{"compound": "amorphous InZnO_x (In/Zn = 1/2)", "system": "O atom (neighbours Zn at 1.96 Å (which has 4 O), In at 2.06 Å (5 O), In at 2.09 Å (6 O); 2.58 Å from the defect) at an O vacancy with two H 4.3 Å away (charge 0; as two H on metals; the missing O was bonded to 4 In; the metals nearest to the vacant site are In at 2.2 Å, In at 2.7 Å, In at 2.7 Å, In at 2.9 Å and Zn at 3.0 Å)", "method": "HSE06 on r2SCAN geometries", "remark": "such values missed their lab check; a learned potential made the glass; includes a lasting rearrangement of the glass; the sign means little, as η is near 1", "quadrupole coupling C_Q of ¹⁷O [MHz]": -3.70, "field-gradient asymmetry η": 0.99}
{"compound": "amorphous In-Ga oxide (In:Ga = 1:2)", "system": "O atom (bonded to 3 In and 1 Ga; 2.69 Å from the defect) at an O vacancy (charge 0; the missing O was bonded to 3 In and 1 Ga; nearest metals Ga at 1.8 Å, In at 2.0 Å, In at 2.0 Å, In at 2.8 Å and In at 3.6 Å)", "method": "HSE06 on r2SCAN geometries", "remark": "such values missed their lab check; a learned potential made the glass", "quadrupole coupling C_Q of ¹⁷O [MHz]": 2.81}
{"compound": "amorphous In-Ga-Zn oxide (In:Ga:Zn = 3:2:1)", "system": "O atom (bonded to 3 In and 1 Ga; 2.40 Å from the defect) at an O vacancy (charge +2; the missing O was bonded to 2 In, 1 Ga and 1 Zn; nearest metals In at 2.3 Å, In at 2.3 Å, Ga at 2.3 Å, Zn at 2.4 Å and Ga at 3.6 Å)", "method": "r²SCAN", "remark": "such values missed their lab check; a learned potential made the glass; includes a lasting rearrangement of the glass; the sign means little, as η is near 1", "quadrupole coupling C_Q of ¹⁷O [MHz]": -2.71, "field-gradient asymmetry η": 0.96}
{"compound": "amorphous GaZnO_x (Ga/Zn = 1/1)", "system": "O atom (bonded to 2 Ga and 1 Zn at 1.84 to 2.07 Å), non-defective cell, melt-quench realization 7", "method": "r2SCAN with semicore states", "remark": "such values missed their lab check; a learned potential made the glass", "quadrupole coupling C_Q of ¹⁷O [MHz]": 5.02}